Simulation summary

MgGeAs2 in Pna21, (010) surface, 8.4 Å film | PBE+D3(BJ) | electron affinity: 4.09 eV
ScAlO3 in R3c, neutral Sc vacancy, 40-atom cell, from the pure elements | MACE-MPA-0 (machine-learned potential) | formation energy: 12.42 eV
Ga2SeS in P-6m2, Cd substituting for Ga (next to 1 Ga and 3 S), 1 in 16 | HSE06 (remark: doubtful) | net spin moment of the cell: 0.500 μB | largest spin moment on one atom: 0.079 μB
Ca3SSe2 in P-6m2, No. 187 | PET-OMat-S (machine-learned potential) | shear modulus (Hill average): 30.21 GPa | Young's modulus (Hill average): 75.21 GPa | elastic constant C11: 88.50 GPa | elastic constant C12: 30.06 GPa | elastic constant C13: 23.58 GPa | elastic constant C33: 111.5 GPa
monoclinic Nb6C5, (110) face, 9.0 Å thick layer | PBEsol | work function: 3.36 eV
As2Si3O9 in P63/m, No. 176 | HSE06 | calculated smallest direct gap: 6.545 eV
PtAgCuZn in Pmm2, (110) surface, 4.5 Å film | r2SCAN | mean distance to the nearest neighbour: 2.598 Å | distance between the film's outermost nuclei: 2.537 Å | shortest distance between two atoms: 2.562 Å
W2Ta2S3Te3Se2 in P3m1 | rVV10 | volume: 22.9 Å³/atom
ordered Hf0.25Zr0.75C in P4/mmm, No. 123 | PBEsol | lattice constant a: 3.291 Å | lattice constant c: 9.311 Å
HfNbSnS6 in P3m1, No. 156, point defect Ti_Hf, 1 out of 4 | r2SCAN+D3(BJ) | lattice constant a: 3.540 Å | lattice constant c: 17.63 Å | mean distance from the doped site to its 6 nearest neighbours: 2.446 Å | change in volume per atom: -1.285 %
SnO2 in P3121 | PBE | formation energy: -1.33 eV/atom [experiment: SnO2 (tetragonal, P42/mnm): formation enthalpy -581 kJ/mol (293 K)]
TiP-type HfP in P63/mmc, C substituting for P (site 2 of 2), 1 in 16 | r2SCAN | lattice constant a: 3.640 Å | lattice constant c: 12.30 Å | mean distance from the doped site to its 6 nearest neighbours: 2.358 Å | change in volume per atom: -1.768 %
WGeSi in I4mm, No. 107, (100) face, 4.9 Å thick layer | LDA (remark: doubtful: it includes the strain energy of another functional's geometry) | surface energy: 2.48 J/m2
hexagonal graphite (C) | B3LYP | calculated gap between filled and empty levels: 0.000 eV
4H-SiC, point defect P_Si (site 2 of 2), 1 out of 16 | PET-OMat-S (machine-learned potential) | substitution energy: 0.89 eV
Ca2GaSb in Amm2, No. 38, (010) face, 9.2 Å thick layer | PBEsol | mean distance to the nearest neighbour: 2.924 Å | distance between the film's outermost nuclei: 6.946 Å | shortest distance between two atoms: 2.708 Å
SrAg2Sn2 in I4/mmm | PBE | formation energy: -0.36 eV/atom
AlAs, (110) face, 6.1 Å thick layer | SCAN (remark: doubtful: it includes the strain energy of another functional's geometry) | surface energy: 0.93 J/m2
YSc2N3 in Cmcm, No. 63, (001) face, 11.7 Å thick layer | PBE | surface energy: 0.97 J/m2
Ga3B3As5N in P31m | PBEsol | formation energy: -0.09 eV/atom
MgCd4HgSe3S3 in Cm, No. 8 | PBEsol | volume: 26.2 Å³/atom
ordered Sn1.5GeSi0.5N4 in Imm2, No. 44, point defect Bi_Ge, 1 out of 4 | HSE06 | calculated gap between filled and empty levels: 0.000 eV
ordered MgSn0.5Si0.5N2 in I-4, No. 82, neutral point defect Vac_N, 32-atom supercell, referenced to the pure elements | PBEsol | formation energy: 3.42 eV
Ba4H3FCl4 in I-42m, No. 121 | PBE | volume: 23.9 Å³/atom